First-principles data

According to optB88-vdW, a neutral O vacancy (next to 1 Cd, 1 Mg and 2 Sn) in Mg3CdSn2O8 in Imm2 (28-atom cell, from the pure elements) (remark: doubtful: it includes the strain energy of another functional's geometry) has a formation energy of 4.0 eV.
According to HSE, neutral Mg on the Be site (Mg<sub>Be</sub>) (site 1 of 2) in CdBeMg<sub>2</sub>S<sub>4</sub> in R3m, rhombohedral (64-atom cell, from the pure elements) has a formation energy of -1.5 eV.
According to HSE, neutral La on the Au site (La<sub>Au</sub>) in AlAuLa in Imm2, orthorhombic (24-atom cell, from the pure elements) (remark: doubtful: it includes the strain energy of another functional's geometry) has a formation energy of 2.8 eV.
At the SOGGA level, a neutral vacancy on the O sublattice (V<sub>O</sub>) in MoFr<sub>2</sub>OCl<sub>5</sub> in I4mm, tetragonal (36-atom cell, from the pure elements) (remark: doubtful: it includes the strain energy of another functional's geometry) shows a formation energy of 3.7 eV.
At the DFT-LDA level, a neutral interstitial B atom (B<sub>i</sub>) in In<sub>4</sub>Au<sub>3</sub> in C2/m, monoclinic (28-atom cell, Au-rich) (remark: doubtful: it includes the strain energy of another functional's geometry) shows a formation energy of 2.5 eV.
At the PET-OMAD-S (machine-learned potential) level, a neutral interstitial H atom (H<sub>i</sub>) in CuPt<sub>7</sub>Ca<sub>2</sub>P<sub>3</sub> in I-4m2, tetragonal (26-atom cell, from the pure elements) shows a formation energy of 0.3 eV.
According to r²SCAN, a neutral vacancy on the Hf sublattice (V<sub>Hf</sub>) in MoHf<sub>2</sub>Ti<sub>2</sub>C<sub>5</sub> in R-3m, rhombohedral (40-atom cell, from the pure elements) has a formation energy of 7.5 eV.
According to HSE, neutral Ge on the Si site (Ge<sub>Si</sub>) (next to 6 Ni and 3 Pt) in Ni<sub>5</sub>Pt<sub>3</sub>GeSi<sub>3</sub> in Pm, monoclinic (24-atom cell, from the pure elements) (remark: doubtful: it includes the strain energy of another functional's geometry) has a formation energy of 0.7 eV.
At the HSE level, a neutral Ti vacancy (15-fold site) in Ti3AlC in Cmcm (30-atom cell, from the pure elements) (remark: doubtful: it includes the strain energy of another functional's geometry) shows a formation energy of 4.6 eV.
At the r²SCAN level, a neutral vacancy on the Ti sublattice (V<sub>Ti</sub>) in TiCuAg<sub>2</sub>S<sub>4</sub> in I-42m, tetragonal (40-atom cell, from the pure elements) shows a formation energy of 7.0 eV.
At the GGA-PBEsol level, a neutral vacancy on the In sublattice (V<sub>In</sub>) (site 2 of 2) in GaIn<sub>2</sub>Sc<sub>5</sub>N<sub>8</sub> in Cm, monoclinic (32-atom cell, from the pure elements) (remark: doubtful) shows a formation energy of 5.2 eV.
According to SG4, a neutral vacancy on the W sublattice (V<sub>W</sub>) (site 3 of 4) in WTa in P-1, triclinic (32-atom cell, W-rich) (remark: doubtful: it includes the strain energy of another functional's geometry) has a formation energy of 4.1 eV.
At the HSE level, a neutral vacancy on the O sublattice (V<sub>O</sub>) (site 1 of 3) in BaGeAs<sub>2</sub>O<sub>8</sub> in C2/m, monoclinic (36-atom cell, from the pure elements) (remark: doubtful: two programs disagree under PBEsol) shows a formation energy of 2.3 eV.
At the GGA-PBEsol level, neutral Ag on the Mg site (Ag<sub>Mg</sub>) in Ag<sub>3</sub>Sc<sub>3</sub>Mg<sub>2</sub> in P-1, triclinic (32-atom cell, from the pure elements) (remark: doubtful: it relaxed to a cell whose proportions differ from the given one's by over 8%) shows a formation energy of -0.3 eV.
At the GGA-PBEsol level, neutral Y on the Pd site (Y<sub>Pd</sub>) (site 3 of 4) in Pd<sub>9</sub>Ti<sub>2</sub>Y in P4/mmm, tetragonal (24-atom cell, from the pure elements) shows a formation energy of 2.0 eV.
At the DFT-LDA level, a neutral Se vacancy (site 1 of 7) in W2Mo2SSe7 in P3m1 (36-atom cell, from the pure elements) (remark: doubtful: it includes the strain energy of another functional's geometry) shows a formation energy of 3.3 eV.